Calculated properties

Na4Al3Si3O12(O2) (C2) | PBEsol (remark: the magnetic order is undecided) | total magnetic moment per atom: 0.0 μB per atom
LaPdAl2 (Cmcm) | r²SCAN | G: 37 GPa | elastic modulus: 97 GPa
KNaAu2Se2 (P21/m) | r2SCAN+rVV10 | mean atomic volume: 26 A^3/atom
Au3In (Pmmn), no spin | PBE | calculated energy gap: 0.0 eV
Sc3Be3Si2B (P-62m, #189) | PBE | bulk modulus B: 110 GPa
BaCdSi (P-6m2, #187) | r²SCAN | mean atomic volume: 30 A^3/atom
Rb2CuTaSe4 (Fddd, #70) | r²SCAN | ΔH_f: -1.1 eV atom⁻¹
KErTe2 (R-3m, #166) | r2SCAN+rVV10 | density ρ: 5.56 g/cc | signed distance to the hull of all other phases (positive above): -156 meV/atom
Ca2Mg2Pd6Pt3Al6 (R-3m) | PBE | mean atomic volume: 17 A^3/atom
KRuI3 (P6_3/mmc, #194) | r2SCAN+rVV10 | calculated energy gap: 0.6 eV
ScNi4B2 (Cmmm, #65) | r²SCAN | discrepancy between the Ni d states below the Fermi level and those of Pd: 0.30 eV
Sr2CrTaO6 (I4/m, #87) | PBE | density ρ: 6.71 g/cc | cohesion energy: 6.23 eV atom⁻¹
(AsClF2)(AsCl2F) (P1, #1) | r2SCAN+rVV10 | signed distance to the hull of all other phases (positive above): 45 meV/atom
Ni3SnBiS2 (R-3m) | r²SCAN | density ρ: 7.88 g/cc | cohesion energy: 3.95 eV atom⁻¹ | Fermi-level density of states: 0.27 per eV per atom
K2Ag4Se3 (C2/m, #12) | r2SCAN+rVV10 | ΔH_f: -0.6 eV atom⁻¹
TlCrS2 (P-3m1, #164) | r2SCAN+rVV10 | maximum local magnetic moment: 2.79 μB | μ_0M_s: 0.00 T | FM stabilisation energy against the most favourable competing order: -2 meV per magnetic atom; vs expt.: TlCrS2 (phase not stated): saturation moment per atom = 0.497 μB (powder, 3 K)